[HSE06+D3] 2H-S2W, applied [1-100]–[0001] shear of +2.4%: computed minimum direct band gap = 2.357 eV, E_strain = 0.360 meV/atom, stress in shear = 0.267 GPa [lab value: unstrained S2W (P63/mmc): smallest direct gap = 1.98 eV (300 K, A exciton transition energy, exciton binding not added)]
[DFT-PBEsol] AgClNa2 (Cmcm, no. 63): E_f = -0.81 eV/atom
[vdW-DF2] MgS4Sn3 (R-3m, no. 166): volume = 25.4 A^3/atom
[DFT-HSE06] AlCuS2 (R-3m, no. 166), keeping the ScCuS2 lattice: computed minimum direct band gap = 3.296 eV, mh* (harmonic average over directions) = 0.739 m₀ [lab value: unstrained AlCuS2 (I-42d): hole mass = 1.1 m_e (single crystal, heavy holes, topmost valence band V1, from exciton translation mass 1.0-1.3, exciton reflectivity analysis); unstrained AlCuS2 (chalcopyrite, I-42d): band gap = 3.49 eV (300 K, direct, electroreflectance)]
[HSE12] LuNiO3 (Pnma), +2.25% shear strain between [010] and [100]: magnetic moment per atom = 0.20 μB per atom
[DFT-PBEsol] PbTh (P4/mmm, no. 123): E_f = -0.34 eV/atom
[BLYP] As2BaCaHg (Cmc21, no. 36): me* = 0.09 m₀
[DFT-HSE06] NiFe8Pt3 (P2/m): volume = 13.5 A^3/atom